With ωB97M-V//ωB97X-D3(BJ), we obtain for the gas-phase electron-impact dissociative ionization SeOBr2 + e⁻ → Br⁺ + SeOBr + 2e⁻ (remark: not checked against measurements) a reaction threshold energy from thermochemistry at 0 K of 13.24 eV.
With B2GP-PLYP-D3(BJ)//ωB97X-D3(BJ), we obtain for the gas-phase dissociative ionization e⁻ + AlMe2(SiCl3) → AlMe2 + SiCl3⁺ + 2 e⁻ (remark: not checked against measurements) a reaction threshold energy from thermochemistry at 0 K of 11.01 eV.